According to HSE06, SrCr2O4 (space group Pmmn) has a theoretical min. direct gap of 4.84 eV, a ρ of 4.86 g/cm^3 and a signed distance to the hull of all other phases (positive above) of -81 meV/atom.
According to r2SCAN, Ca2TiRuO6 (space group P2_1/c) has a shear modulus of 97 GPa and a Young modulus of 250 GPa.
According to r2SCAN, YCo2Si2 (space group I4/mmm) has a root mean square Fermi velocity of 4.68 10⁵ m/s, an unscreened plasma frequency along a of 3.47 eV, a plasma frequency ωp along b of 3.47 eV and a Drude plasma frequency for E ∥ c of 5.08 eV.
According to a calculation of effective masses (r2SCAN on HSE06's structure, without spin-orbit coupling), K2MgSiO4 (space group Pca2_1) has a conduction-band density of states effective mass of 0.46 m_0, a hole density-of-states effective mass of 12.61 m_0, an avg. mh* of 11.63 m_0, a smallest vertical gap to the next band up among states near the conduction band edge of 0.60 eV, a m*e along the lightest axis of 0.46 m_0 and an effective electron mass mn* in the direction of largest mass of 0.46 m_0.
At the r2SCAN level, the (010) surface of LaNi (space group Cmcm) shows an E_ads(H) from r2SCAN of -0.78 eV, an E_ads(S) from r2SCAN of -3.57 eV and a hydrogen adsorption energy minus sulfur adsorption energy with the r2SCAN meta-GGA functional of 2.79 eV.
At the r2SCAN+rVV10 level, the (010) face of K2Nb3Br9 (space group C2/m) shows a γ_surf of 0.19 J/m2.
According to r2SCAN, Ba2Cu2HfSe5 (space group C2/m) has a K0 of 50 GPa.
At the r2SCAN level, interstitial Ne in HgZn3O4 (space group Pmn21) shows a binding energy Eb of one inserted Ne atom of -1.97 eV, a volume change on inserting one Ne atom of 7.2 Å³ and a change in total cell magnetisation on addition of one neon atom of 0.00 μ_B.